Compound  Space group  Method  ΔE_f [eV atom⁻¹]
V2TiO7  Pa-3  r²SCANh  -2.8
Sr3Sb4  Fdd2  r²SCAN+rVV10  -1.0
FeCu2O4  Imma  r²SCAN+U  -1.0
In2AgI3  Pnma  r2SCAN  -0.5